Calculated properties

Formula, Space group, Case, Theory, Remark, Result
diffusion of the pair of substitutional Co and a vacancy on Rh sites in bulk CsCl-type RhAl, -, -, DFT-r2SCAN, not checked against measurements, migration energy 3.63 eV
am-Ga2O3, -, "O atom (bonded to 3 Ga; 3.39 Å from the defect) at interstitial H (charge +1; as a hydroxyl; nearest metals Ga at 2.4 Å, Ga at 2.5 Å, Ga at 2.7 Å, Ga at 3.0 Å and Ga at 3.5 Å)", HSE06 on r2SCAN geometries, such values missed their lab check; a learned potential made the glass; includes a lasting rearrangement of the glass, nuclear quadrupole coupling constant C_Q of ¹⁷O 5.62 MHz
Nb on Mo's site beside C on S's site in free-standing monolayer 2H-MoS2, -, -, r2SCAN+rVV10 + spin-orbit coupling, such values missed their lab check, donor level (0/1+) above Ev -0.16 eV; donor level (0/1+) below Ec 1.88 eV; defect level ε(+1/0) with respect to the vacuum level -6.28 eV; acceptor level (1-/0) above Ev 0.67 eV; acceptor level (1-/0) below Ec 1.06 eV; defect level ε(0/-1) with respect to the vacuum level -5.46 eV
wurtzite AlN, P63mc, "Be on Al's site next to Ti on Al's site, charge +1, Cs symmetry", RPBE at r2SCAN's lattice, -, ⟨d(Be–N)⟩ over 2 N neighbors of the defect Be 1.707 angstrom
rhombohedral Bi2Se3, -, nickel interstitial, r2SCAN+rVV10 with HSE06 band edges, "a lower state may be missing; spin-orbit coupling matters here, and is left out; less sure for a partly filled d or f shell; a charge may not be stable; this method missed its lab check", double donor level (1+/2+) above Ev 0.58 eV; double donor level (1+/2+) below Ec 0.23 eV; donor level (0/1+) above Ev 0.69 eV; donor level (0/1+) below Ec 0.12 eV
"hydroxylated monoclinic HfO2(-111), with 2.3 terminal OH and 2.3 bridging OH per nm²", -, "C atom (bonded to H, 2 C and Hf; one of 10 alike) of intact adsorbed HfCp2Me2, coverage 0.76 per nm²", HSE06 ΔSCF on r2SCAN+rVV10 geometries, "its lab check passed, but had no case like this", "C 1s binding energy (referenced to the vacuum level of the adsorbate-free surface, calibrated to one measured line) 290.13 eV"
AlCTi2, P63/mmc, F_i diffusion, r2SCAN+rVV10 on rescaled r2SCAN geometries, not checked against measurements, Em in the (001) plane (w/o ZPE) 0.98 eV; diffusion barrier in the (001) plane with r2SCAN zero-point correction 0.98 eV
Al(CH3)3* + RuF5* → Al(CH3)3F* + RuF4* on Ru(0001), -, -, harmonic transition-state theory on rev-vdW-DF2, "this method missed its lab check on barriers; a bond is so stretched that an adsorbate may be little more than its pieces; a pose with a barely broken bond is lower; a lower path, on which other bonds change too, may exist; the barrier may be far too high, as the top wasn't joined to the reactant; no saddle, as the path falls straight to the products; further bonds break past the saddle", "log10 of the reverse rate constant in s⁻¹ at 300 °C, per site at unit coverages -7.6"
amorphous In-Ga-Zn oxide (In:Ga:Zn = 1:3:6), -, "Zn atom (bonded to 4 O; to 5 O without the defect; 3.91 Å from the defect) at two interstitial H from a split H2 (charge 0; as one H on metal and a hydroxyl; the metals nearest to either H are Zn at 1.7 Å, Zn at 1.8 Å, Ga at 2.3 Å, Zn at 2.5 Å and In at 2.7 Å)", DFT-r2SCAN, such values missed their lab check; a learned potential made the glass, ⁶⁷Zn quadrupole coupling constant (C_Q) 47.6 MHz; electric field gradient asymmetry parameter 0.08
interstitial H near the interface of pseudomorphic Ge on Si(001), -, "6.8 Å into the Si from interface 1, bonded to 2 Si at charge +1, bonded to 1 Si at charge -1", DFT-HSE06, one site in one model, "spin-only total magnetic moment of the supercell, charge state -1 0.00 Bohr magnetons; minimum bond length at the H atom (H–Si bond), charge state -1 1.716 angstrom; Q(H) from IAO analysis, charge state -1 -0.24 e"
parallel bilayer of GaSe-type InS midway between AbbA BccB and AbbA CaaC stacking, -, "sites lettered from the bottom, anions in capitals", rev-vdW-DF2, not checked against measurements, relative stacking energy (AbbA BccB set to zero) 19.79 meV per unit cell; interlayer spacing d (between the facing atomic planes) 3.077 angstrom
amorphous In-Ga-Zn oxide (In:Ga:Zn = 3:2:1), -, "In atom (bonded to 6 O; 3.40 Å from the defect) (the lower in coupling of 2 such) at an O vacancy holding one H (charge +1; as H on metal; the missing O was bonded to 2 In and 1 Ga; nearest metals In at 1.9 Å, In at 2.1 Å, Ga at 2.7 Å, Ga at 3.1 Å and Ga at 3.4 Å)", LAK on r2SCAN geometries, "such values missed their lab check, which had only other elements; a learned potential made the glass", ¹¹⁵In quadrupolar coupling constant C_Q -278 MHz
Cr(CO)5⁻ + H2O⁺ ion-pair channel of gas-phase Cr(CO)5(OH2) under electron impact, -, -, r2SCAN-D4//ωB97X-D3(BJ), not checked against measurements, thermochemical onset at 0 K 10.76 eV
short-circuited TiN(111)/Hf0.5Zr0.5O2(001)/TiN(111) capacitor with a polar Pca2_1 film and N-terminated electrodes, -, "8 cation planes thick, ordered alloy, rock-salt TiN strained to fit the film, abrupt single-domain model, polarization counted from cubic fluorite, with 1 O removed for each outermost cation at its top interface, polarized toward the top interface, at the interface that the polarization points toward", r2SCAN+rVV10, not checked against measurements; an electrode reconstructed; the film reconstructed here, "2D density of Zr(film)···Ti(electrode) close contacts 12.6 per nm²; minimum Zr(film)–Ti(electrode) interatomic distance d_min 2.78 angstrom; average Zr–Ti contact length (Zr in the film, Ti in the electrode) 3.25 angstrom; 2D density of Hf(film)···Ti(electrode) close contacts 12.6 per nm²; minimum Hf(film)–Ti(electrode) interatomic distance d_min 2.81 angstrom; average Hf–Ti contact length (Hf in the film, Ti in the electrode) 3.26 angstrom"
"Si-doped layered hexagonal AlN with charge-compensating cation vacancies (Si on 6.25%, vacancies on 2.08% of cation sites), layers held flat", -, "clamped to the wurtzite phase's (0001) plane at -3% biaxial strain, one quasi-random Al44Si3N48 cell", r2SCAN+rVV10, -, "cell volume normalised by the number of cation sites 18.25 Å³; lattice parameter ratio c/a 1.558; (σxx + σyy)/2 with z along the plane normal, tensile positive -52.5 GPa"
sublimation Ag3(C5HF6N2)3(s) → Ag3(C5HF6N2)3(g) (C5HF6N2 has SMILES FC(F)(F)c1cc(C(F)(F)F)[n-]n1), -, "molecular crystal, space group P-1, 2 formula units per primitive cell, an ordered model of a disordered crystal", r2SCAN+rVV10//rev-vdW-DF2, the same calculation in rev-vdW-DF2 missed its lab check on differences between like compounds, vibrationless sublimation energy Δ_subE at 0 K 220.0 kJ mol⁻¹; ΔH_sub(298 K) 214.9 kJ mol⁻¹
H/Si(110) at a coverage of one H on every top-layer Si atom, -, "etch step (*Si)Si(OH)3 + H2O(g) → *SiH + Si(OH)4(g) (H2O breaking the last Si-Si back bond; once the site has reacted with 2 H2O), 1.25 nm² cell", rev-vdW-DF2//r2SCAN+rVV10, r2SCAN+rVV10 missed its lab check on barriers, ΔE‡ relative to the adsorbed reactants 1.15 eV; E(TS) − E(separated reactants) 0.68 eV
the reaction N2O* → N2* + O* on Mo(110) precovered with 2.7 CH2CHCH2 per nm², -, 1.12 nm² cell, harmonic transition-state theory on r2SCAN+rVV10//rev-vdW-DF2, the same calculation in rev-vdW-DF2 missed its lab check on clean surfaces' barriers; an adsorbed state may be short-lived; it may split as it lands, log10 of the rate constant of the forward reaction in s⁻¹ at 200 °C 12.7; log10 of the rate constant of the forward reaction in s⁻¹ at 300 °C 12.7; log10 of the rate constant of the forward reaction in s⁻¹ at 400 °C 12.8
an extra S atom in amorphous TiSi, -, "in one cell, at the highest saddle of the easiest endless path, with nearby atoms Ti 2.16, Si 2.33, Ti 2.42, Si 2.43, Ti 2.45 Å away, without zero-point energy", PBEsol on rescaled r2SCAN geometries, "not checked against measurements; a site's energy may be too low, if the glass itself settled; a most stable site has a host atom moved to another place, and a lower one may have been missed; for H in metallic glasses such barriers are mostly above the measured ones; a learned potential made the glass", activation energy for diffusion 2.67 eV
surface reaction SiH2Cl2_ad → SiHCl2_ad + H_ad on Si-terminated WSi2(112) (tetragonal phase) in the presence of 12.9 coadsorbed O per nm², -, 1.24 nm² cell, harmonic transition-state theory on RPBE//rev-vdW-DF2, "the surface itself rearranges; the barrier may be too high, as the path starts above the reactants' lowest state; the layer rearranges into a higher form than its reference, and a lower one may exist; may include a further rebuilding of the surface; the reactant is unbound in this method, so this means little", log10 of the rate constant of the forward reaction in s⁻¹ at 200 °C -10.7; log10 of the rate constant of the forward reaction in s⁻¹ at 300 °C -6.8; log10 of the rate constant of the forward reaction in s⁻¹ at 400 °C -4.0
zinc-blende InP, F-43m, "carbon–carbon complex (C_P–C_P), charge +1, spin 1/2, about Cs symmetry, nucleus: C with 1 C at 1.26 Å and 3 In at 2.34 to 2.57 Å, part of the defect, 5.12 Å from the atom with the most spin", DFT-HSE06, this charge is never the stable one, A(¹³C) principal value (smallest in magnitude) -1.06 MHz; intermediate-magnitude principal value of the ¹³C hyperfine tensor -1.06 MHz; ¹³C hyperfine tensor eigenvalue with the largest absolute value -1.06 MHz; core contribution to A_iso(¹³C) 0.09 MHz
near-interface Ge DB (three Ge back bonds) with extra Cl in GeO2/Ge(001), -, 1.4 Å into the Ge from interface 2, HISS, "one site in one model; the site was built around H, so may be tight; a lower structure may be missing; not checked against measurements", "binding energy with respect to atomic Cl (positive = exothermic binding), q = 0 → 0 2.27 eV; dissociation energy to release a free Cl atom with the Fermi level at the VBM of Ge (positive if bound) 2.27 eV; binding energy relative to an isolated Cl atom with the Fermi level at Ge midgap (positive = bound) 2.16 eV; chlorine binding energy referenced to the free atom for a Fermi level at the germanium conduction band edge (positive when bound) 1.69 eV"
"bare WC(0001), ending in W", -, "ordered monolayer of the carboxylic acid C11H5F17O2 (R-COOH → RCOO* + ½ H2, R = 1H,1H,2H,2H-perfluorodecyl), 2.28 molecules per nm², 1 per cell", BEEF-vdW on rev-vdW-DF2 geometries, "this kind of calculation missed its lab check; such changes were mostly too negative; a carboxylate has bent over, and binds through its carbon too", work function shift relative to the uncoated surface -0.21 eV
adsorbed copper cluster of 3 atoms on clean distorted cubic TaN(100), -, "lowest form found, unreacted with the surface", RPBE, "the same calculation in r2SCAN+rVV10 missed its lab check; a soft, vacancy-free slab, unlike the real crystal", Eb/n relative to isolated adatoms (positive = attractive) 0.33 eV
OH-terminated α-cristobalite SiO2(101) with 4.9 single Si-OH groups per nm², -, "band of the Ru-C stretch of CH bonded to two C and Ru (mixed with the skeletal bend at CH bonded to two C and Ru; one mode per cell) at the reacting site after the step Ru(chd)(CO)3 → Ru(chd)(CO)2* + CO (chd = 1,3-cyclohexadiene), 1.6 nm² cell", r2SCAN+rVV10, the product may have lower forms, average length of the stretching bonds 2.125 angstrom; bond-projected interatomic force constant in Cartesian coordinates 7.6 eV/Å²
the reaction Si2H6* → SiH3SiH2* + H* on Rh(111) precovered with 2.5 Me-amd per nm², -, "1.57 nm² cell, Me-amd: N,N'-dimethylacetamidinate", rev-vdW-DF2, this method missed its lab check on clean surfaces' barriers; it may split as it lands; the saddle has no imaginary mode on a rigid slab; the saddle is mainly another motion than the bond's breaking; further bonds break past the saddle, activation energy from the adsorbed reactant 0.20 eV
gallium vacancy near the interface of Al2O3 with the As-terminated (001) surface of In0.5Ga0.5As, -, "5.4 Å into the In0.5Ga0.5As from interface 2, the lower As-terminated (001) face of In0.5Ga0.5As against Al2O3, at a site bonded to 4 As", DFT-HSE06, one site in one model; one charge is only metastable; the defect moves or rebonds away from this site; includes a wider rearrangement of the stack; this method missed its lab check; includes rebonding, "optical (vertical) defect level for charge -2 → -1, referenced to the valence band edge of In0.5Ga0.5As 0.04 eV; structural relaxation energy after vertical charging, q = -2 to q = -1 0.85 eV; ΔQ (-1/-2) 34.1 amu^½ Å"
clean (-111)-oriented monoclinic ZrO2 surface, -, "Cl atom (bonded to 2 Zr of the surface) of reacted WCl6 (split into Cl5W (on O and Zr) and Cl (on Zr)), coverage 0.75 per nm²", r2SCAN ΔSCF on r2SCAN+rVV10 geometries, not checked against measurements; other products may be lower, Cl 2p3/2 binding energy shift relative to Cl bonded to W in gas-phase WCl6 -2.64 eV; initial-state contribution to the chlorine 2p3/2 chemical shift from chlorine bonded to tungsten in WCl6 vapour -1.88 eV; final-state term of ΔBE(Cl 2p3/2) vs. gas-phase WCl6 (reference Cl bonded to W) -0.76 eV
Br/GaAs(110) with 3.0 Br atoms nm⁻² adsorbed on the originally clean surface, -, 1.35 nm² cell, r2SCAN+rVV10, "a rebuilt layer, which a real surface needn't reach; from a provisional projection", mean Br-Ga ICOHP for added Br bonded to 1 Ga -6.25 eV; average Br–Ga ICOBI of added Br atoms coordinated to 1 Ga 0.95
cubic O3Y2, -, "fluorine–calcium complex (F_O–Ca_Y), charge +1, spin 1/2, on the Y site with 6 O at a mean 2.28 Å, about C1 symmetry, nucleus: Ca with 5 O at 2.28 to 2.48 Å and 1 F at 2.43 Å, part of the defect, 2.48 Å from the atom with the most spin", r2SCAN on HSE06 geometries, the isotropic part lacks core polarization, a_iso for calcium-43 1.58 MHz; anisotropic ⁴³Ca hyperfine constant b (A∥ = a + 2b) -0.40 MHz
Ge (Fd-3m) with Be on 0.781% of the Ge sites (3.4×10²⁰ cm⁻³), -, "periodic array of neutral dopants, at the undoped r2SCAN lattice, no spin-orbit coupling, conduction band edge taken at L", TASK on r2SCAN geometries, the same calculation in HSE06 missed its lab check; the band edge that is followed isn't the host's outermost in this method, "theoretical shift in band-gap energy when the undoped host is given as many holes, balanced by a uniform negative background charge 0.008 eV"
CZr, Fm-3m, "oxygen interstitial, O takes a site of C and pushes that atom out, under 1 bar each of H2O and H2, if no compound forms", r2SCAN+rVV10 on rescaled r2SCAN geometries, not checked against measurements, log10 of the oxygen solubility (atoms per host atom) at 100 °C -13.2; log10 of the oxygen solubility (atoms per host atom) at 400 °C -7.6; log10 of the oxygen solubility (atoms per host atom) at 800 °C -4.9